Calculated properties

When neutral V_Br (10-fold site) in Br₄RaSr (space group R3̄m) (24-atom cell) is calculated with r²SCAN, the avg. 1NN radial relaxation around the defect (+ outward, − inward) is -0.061 Å and the greatest distance moved by any host atom is 0.258 Å.
We ran r²SCAN on a neutral Ag vacancy in Rb2ThAg2Se4 (space group C2/m) (27-atom cell) and found that its avg. 1NN radial relaxation around the defect (+ outward, − inward) is -0.049 Å and its greatest distance moved by any host atom is 0.113 Å.
We ran r²SCAN on neutral Se_S (site 2 of 2) in Cd₅S₂Se₄Zn (space group Cm) (36-atom cell) and found that its avg. 1NN radial relaxation around the defect (+ outward, − inward) is 0.085 Å and its greatest distance moved by any host atom is 0.091 Å.
We ran r²SCAN on neutral Nb_Co in double perovskite CoNbO₆Sr₂ (space group Fm3̄m) (40-atom cell) (remark: doubtful: the cells may be in different spin or electronic states, so their differences needn't come from the stated change) and found that its avg. 1NN radial relaxation around the defect (+ outward, − inward) is -0.002 Å and its greatest distance moved by any host atom is 0.411 Å.
We ran r²SCAN on neutral In_P (site 3 of 4) in As₃GaIn₆P₄ (space group P1) (28-atom cell) and found that its avg. 1NN radial relaxation around the defect (+ outward, − inward) is 0.193 Å and its greatest distance moved by any host atom is 0.321 Å.
When neutral Al_Ag in AgAl₂V (space group P4/mmm) (32-atom cell) is calculated with r²SCAN, the avg. 1NN radial relaxation around the defect (+ outward, − inward) is -0.019 Å and the greatest distance moved by any host atom is 0.068 Å.
When neutral V_La (20-fold site) in Ag₂La₃Pt₇ (space group C2/m) (36-atom cell) is calculated with r²SCAN, the avg. 1NN radial relaxation around the defect (+ outward, − inward) is -0.050 Å and the greatest distance moved by any host atom is 0.490 Å.
When neutral V_Te (site 3 of 3) in ordered Cd₀.₅Hg₀.₅S₀.₂₅Te₀.₇₅ (space group P1) (32-atom cell) is calculated with PBEsol, the avg. 1NN radial relaxation around the defect (+ outward, − inward) is -0.016 Å and the greatest distance moved by any host atom is 1.349 Å.
We ran r²SCAN on a neutral As vacancy (site 1 of 7) in In4Ga2AlAs7 (space group Cm) (42-atom cell) and found that its avg. 1NN radial relaxation around the defect (+ outward, − inward) is -0.260 Å and its greatest distance moved by any host atom is 0.450 Å.
We ran r²SCAN on neutral V_F in B₂BaBe₂F₂O₆Zn (space group P3̄) (42-atom cell) and found that its avg. 1NN radial relaxation around the defect (+ outward, − inward) is 0.044 Å and its greatest distance moved by any host atom is 0.044 Å.
We ran r²SCAN on neutral Rh_Ti in Al₁₆Rh₇Ti₆ (space group Fm3̄m) (29-atom cell) and found that its avg. 1NN radial relaxation around the defect (+ outward, − inward) is 0.021 Å and its greatest distance moved by any host atom is 0.184 Å.
We ran r²SCAN on neutral V_Hf (site 2 of 2) in AlGa₂Hf₃NiRh₂ (space group Cm) (27-atom cell) and found that its avg. 1NN radial relaxation around the defect (+ outward, − inward) is -0.061 Å and its greatest distance moved by any host atom is 0.290 Å.
We ran r²SCAN on a neutral Se-on-Ag antisite in Ag3VSe4 (space group P-43m) (32-atom cell) and found that its avg. 1NN radial relaxation around the defect (+ outward, − inward) is -0.184 Å and its greatest distance moved by any host atom is 0.486 Å.
When neutral Te_Hg (next to 4 Se) in ordered Mg₀.₂₅Hg₀.₇₅Se₀.₅Te₀.₅ (space group Pmm2) (32-atom cell) is calculated with r²SCAN, the avg. 1NN radial relaxation around the defect (+ outward, − inward) is 0.152 Å and the greatest distance moved by any host atom is 0.332 Å.
We ran r²SCAN on neutral V_In (site 5 of 5) in AsGaIn₅P₅ (space group Pmm2) (24-atom cell) and found that its avg. 1NN radial relaxation around the defect (+ outward, − inward) is -0.502 Å and its greatest distance moved by any host atom is 1.271 Å.
When neutral Sc_Al (site 2 of 2) in Al₂GaN₆Sc₃ (space group Pm) (24-atom cell) is calculated with r²SCAN, the avg. 1NN radial relaxation around the defect (+ outward, − inward) is 0.074 Å and the greatest distance moved by any host atom is 0.084 Å.
When neutral V_La (site 1 of 2) in AsGe₅La₈ (space group I4̄) (28-atom cell) is calculated with r²SCAN, the avg. 1NN radial relaxation around the defect (+ outward, − inward) is 0.000 Å and the greatest distance moved by any host atom is 0.419 Å.
When neutral V_Te (next to 2 Cd and 2 Hg) in Cd₂HgSeTe₂ (space group Cm) (36-atom cell) is calculated with r²SCAN, the avg. 1NN radial relaxation around the defect (+ outward, − inward) is -0.129 Å and the greatest distance moved by any host atom is 0.916 Å.
We ran r²SCAN on neutral V_Cs in Cs₂O₆PdTe (space group P3̄m1) (30-atom cell) and found that its avg. 1NN radial relaxation around the defect (+ outward, − inward) is 0.035 Å and its greatest distance moved by any host atom is 0.170 Å.
When neutral V_Au in AuLa₅Ru₂ (space group Fmmm) (32-atom cell) is calculated with r²SCAN, the avg. 1NN radial relaxation around the defect (+ outward, − inward) is 0.060 Å and the greatest distance moved by any host atom is 0.118 Å.
We ran r²SCAN on neutral V_La in La₂N₃Ru (space group Immm) (30-atom cell) and found that its avg. 1NN radial relaxation around the defect (+ outward, − inward) is 0.157 Å and its greatest distance moved by any host atom is 0.258 Å.
When a neutral Au-on-Te antisite in LiLa2AuO2Te2 (space group P-4m2) (32-atom cell) is calculated with r²SCAN, the avg. 1NN radial relaxation around the defect (+ outward, − inward) is -0.138 Å and the greatest distance moved by any host atom is 0.194 Å.
When neutral V_O (site 3 of 4) in GeO₈Ti₃ (space group P2) (24-atom cell) is calculated with HSE06, the avg. 1NN radial relaxation around the defect (+ outward, − inward) is -0.040 Å and the greatest distance moved by any host atom is 0.526 Å.
We ran r²SCAN on neutral P_Sb (site 1 of 3) in Ga₃In₃PSb₅ (space group Pmm2) (24-atom cell) and found that its avg. 1NN radial relaxation around the defect (+ outward, − inward) is -0.205 Å and its greatest distance moved by any host atom is 0.221 Å.
When neutral Pt_Zn in Fe₂Pt₉Zn (space group P4/mmm) (48-atom cell) is calculated with r²SCAN, the avg. 1NN radial relaxation around the defect (+ outward, − inward) is 0.020 Å and the greatest distance moved by any host atom is 0.024 Å.
When neutral Sc_Mg (next to 2 La, 10 Mg and 2 Sc) in LaMg₆Sc (space group P4/mmm) (32-atom cell) is calculated with r²SCAN, the avg. 1NN radial relaxation around the defect (+ outward, − inward) is -0.017 Å and the greatest distance moved by any host atom is 0.050 Å.
When neutral Ge_Sn (next to 4 C) in ordered Sn₀.₇₅Si₀.₇₅Ge₀.₅C (space group Cm) (36-atom cell) is calculated with r²SCAN, the avg. 1NN radial relaxation around the defect (+ outward, − inward) is -0.011 Å and the greatest distance moved by any host atom is 0.176 Å.
When neutral V_Mg (site 2 of 2) in ordered Mg₀.₂₅Zn₀.₇₅S₀.₈₇₅Se₀.₁₂₅ (space group Cm) (32-atom cell) is calculated with r²SCAN, the avg. 1NN radial relaxation around the defect (+ outward, − inward) is 0.004 Å and the greatest distance moved by any host atom is 0.155 Å.
We ran PBEsol on neutral Pr_Cd in CdNi₄Pr (space group F4̄3m) (24-atom cell) and found that its avg. 1NN radial relaxation around the defect (+ outward, − inward) is 0.009 Å and its greatest distance moved by any host atom is 0.073 Å.
When neutral V_C (site 1 of 5) in C₅CrTi₃Zr (space group R3m) (40-atom cell) is calculated with r²SCAN, the avg. 1NN radial relaxation around the defect (+ outward, − inward) is 0.083 Å.
When neutral Ti_Mg (site 1 of 2) in Mg₄N₈Ta₃Ti (space group R3̄m) (32-atom cell) is calculated with r²SCAN, the avg. 1NN radial relaxation around the defect (+ outward, − inward) is -0.040 Å and the greatest distance moved by any host atom is 0.052 Å.
We ran r²SCAN on a neutral Zr vacancy in Hf2ZrIrAu2Al3 (space group Amm2) (36-atom cell) and found that its avg. 1NN radial relaxation around the defect (+ outward, − inward) is -0.023 Å and its greatest distance moved by any host atom is 0.100 Å.